Crystal  Functional  q(Rh) (Hirshfeld, product) [e]
the gas-phase oxidative addition RhCp(CO) + H2S → RhHCp(SH)(CO)  ωB97X-D3(BJ)  0.31